Computed values

Compound	System	Theory	Remark	Result
fluorinated rutile SnO2(110), with 4.7 terminal F and 4.7 bridging F per nm², after replacing 3.1 O per nm² by 2 F each	reaction O(surface) + F2(g) → 2 F(surface) + 1/2 O2(g), 1.29 nm² cell	RPBE//r2SCAN+rVV10	not checked against measurements; a rebuilt layer, which a real surface needn't reach; sensitive to the slab's thickness	average reaction energy from zero to this coverage -3.32 eV
Al2O3 (amorphous, OH-terminated, rearranged) with Cl substituted for OH at an areal density of 3.6 nm⁻²	reaction OH(surface) + 1/2 Cl2(g) → Cl(surface) + 1/2 O2(g) + 1/2 H2(g), 1.11 nm^2 surface supercell	r2SCAN+rVV10	not checked against measurements; a rebuilt layer, which a real surface needn't reach; one patch of a glass that a learned potential made	average reaction energy from zero to this coverage 1.42 eV
initially clean wurtzite ZnO(10-10) surface after adsorption of 3.0 HCl molecules per nm²	reaction HCl(g) → HCl(surface, split or whole), 1.34 nm^2 surface supercell	r2SCAN+rVV10	not checked against measurements	average reaction energy from zero to this coverage -2.31 eV; mean energy of reaction for raising the coverage from 1.5 per nm² to this value -2.28 eV
4H-SiC(0001), with one H on each top Si atom, after adsorbing 6.1 H per nm²	reaction H(g) → H(surface), 0.98 nm^2 surface supercell	RPBE//r2SCAN+rVV10	r2SCAN+rVV10 missed its lab check on metals; a rebuilt layer, which a real surface needn't reach; on the hexagonally stacked one of this polytype's two terraces	average reaction energy from zero to this coverage -2.03 eV
hydroxylated monoclinic HfO2(001), with 7.6 bridging OH per nm², after replacing 5.7 OH per nm² by Br	reaction OH(surface) + HBr(g) → Br(surface) + H2O(g), 1.05 nm² cell	RPBE//r2SCAN+rVV10	not checked against measurements	average reaction energy from zero to this coverage 0.13 eV; mean energy of reaction for raising the coverage from 3.8 per nm² to this value 0.43 eV
silicon (111) surface, fully hydrogen-terminated with one H per top Si atom, after adsorbing 3.5 HCl per nm²	reaction HCl(g) → HCl(surface, split or whole), 1.15 nm^2 surface supercell	RPBE//r2SCAN+rVV10	r2SCAN+rVV10 missed its lab check on metals; a rebuilt layer, which a real surface needn't reach	average reaction energy from zero to this coverage -0.31 eV; mean energy of reaction for raising the coverage from 2.6 per nm² to this value -0.61 eV
Cl-covered TiN(100) at a coverage of 5.6 Cl atoms/nm², starting from the clean surface	reaction 1/2 Cl2(g) → Cl(surface), 0.71 nm^2 surface supercell	RPBE//r2SCAN+rVV10	not checked against measurements	average reaction energy from zero to this coverage -1.99 eV; mean energy of reaction for raising the coverage from 2.8 per nm² to this value -1.83 eV
bare Cu(111) following bromine adsorption, 13.7 × 10¹⁴ cm⁻² Br added	reaction HBr(g) → Br(surface) + 1/2 H2(g), 0.66 nm^2 surface supercell	rev-vdW-DF2//r2SCAN+rVV10	r2SCAN+rVV10 missed its lab check; a rebuilt layer, which a real surface needn't reach	average reaction energy from zero to this coverage -0.71 eV
bare Mo(100) following nitrogen adsorption, 2.5 × 10¹⁴ cm⁻² N added	reaction NH3(g) → N(surface) + 3/2 H2(g), 0.79 nm^2 surface supercell	rev-vdW-DF2//r2SCAN+rVV10	r2SCAN+rVV10 missed its lab check; r2SCAN+rVV10's magnetism here may be an artefact	average reaction energy from zero to this coverage -1.67 eV
initially clean AlN(10-10) with 1.1 adsorbed HBr molecules per nm²	reaction HBr(g) → HBr(surface, split or whole), 0.93 nm^2 surface supercell	HSE06//r2SCAN+rVV10	not checked against measurements	average reaction energy from zero to this coverage -3.28 eV
bare Rh(111) following hydrogen adsorption, 1.3 × 10¹⁴ cm⁻² H added	reaction H(g) → H(surface), 0.75 nm^2 surface supercell	r2SCAN+rVV10	this method missed its lab check; its electronic state is in doubt; r2SCAN+rVV10's magnetism here may be an artefact	average reaction energy from zero to this coverage -2.97 eV
bare Pt(111) following bromine adsorption, 1.2 × 10¹⁴ cm⁻² Br added	reaction Br(g) → Br(surface), 0.80 nm^2 surface supercell	RPBE//r2SCAN+rVV10	r2SCAN+rVV10 missed its lab check; r2SCAN+rVV10's magnetism here may be an artefact	average reaction energy from zero to this coverage -2.07 eV
O adsorbed on clean Ge(100)-p(2×2) with tilted dimers, 9.4 atoms/nm²	reaction 1/2 O2(g) → O(surface), 1.28 nm^2 surface supercell	r2SCAN+rVV10	this method missed its lab check on metals; a rebuilt layer, which a real surface needn't reach	average reaction energy from zero to this coverage -2.81 eV; mean energy of reaction for raising the coverage from 6.2 per nm² to this value -2.91 eV
rearranged form of fluorinated β-Ga2O3(010), with terminal F and bridging F, after replacing 2.9 O per nm² by 2 F each	reaction O(surface) + F2(g) → 2 F(surface) + 1/2 O2(g), 1.37 nm^2 surface supercell	r2SCAN+rVV10	not checked against measurements; a rebuilt layer, which a real surface needn't reach	average reaction energy from zero to this coverage -4.28 eV
InGaZnO4 (amorphous, OH-terminated, rearranged) with F substituted for OH at an areal density of 5.2 nm⁻²	reaction OH(surface) + HF(g) → F(surface) + H2O(g), 1.16 nm^2 surface supercell	r2SCAN+rVV10	not checked against measurements; one patch of a glass that a learned potential made	average reaction energy from zero to this coverage -0.19 eV; mean energy of reaction for raising the coverage from 3.4 per nm² to this value -0.10 eV
rearranged form of bare β-Si3N4(0001), after replacing 2 N by 3 O at 2.0 places per nm²	reaction 2 N(surface) + 3 H2O(g) → 3 O(surface) + 2 NH3(g), 1.50 nm^2 surface supercell	r2SCAN+rVV10	not checked against measurements; a rebuilt layer, which a real surface needn't reach; its edge-sharing tetrahedra may be unusually reactive	average reaction energy from zero to this coverage -5.78 eV; mean energy of reaction for raising the coverage from 1.3 per nm² to this value -6.83 eV